Calculated properties

With harmonic transition-state theory on optB88-vdW//rev-vdW-DF2, we obtain for the reaction Mo((CH3)3CN)2(N(CH3)2)2* → Mo(CH3C(CH2)(CH3)N)((CH3)3CN)(N(CH3)2)2* + H* on Mo(110) precovered with 9.1 H per nm² (cell cross-section 1.75 nm^2) (remark: the same calculation in rev-vdW-DF2 missed its lab check on clean surfaces' barriers; may be too fast, as any rise to the separated fragments isn't counted) a log10 of the forward rate coefficient in s⁻¹ at 200 °C of 3.0, a log10 of the forward rate coefficient in s⁻¹ at 300 °C of 4.7, a log10 of the forward rate coefficient in s⁻¹ at 400 °C of 5.8 and a log₁₀ of the reaction probability per gas-surface collision at 300 °C, without blocking by the layer of 0.0.